YAg3F7 in Cm was studied in r2SCAN meta-GGA, where its enthalpy of formation equals -2.35 eV atom⁻¹.